1. BiPbAs [P3m1]: HSE06, intrinsic part, bands filled at 300 K spin Hall conductivity (HSE06) 792 ħ/e S/cm, SHC for spin along the spin-current direction (HSE06) 174 ħ/e S/cm
2. Cu2Pd2H [P4/mmm]: HSE06, intrinsic part, bands filled at 300 K spin Hall conductivity (HSE06) 129 ħ/e S/cm, SHC for spin along the spin-current direction (HSE06) 2 ħ/e S/cm
3. ZnCd2Pt3 [P4/mmm]: HSE06, intrinsic part, bands filled at 300 K spin Hall conductivity (HSE06) 343 ħ/e S/cm, SHC for spin along the spin-current direction (HSE06) 9 ħ/e S/cm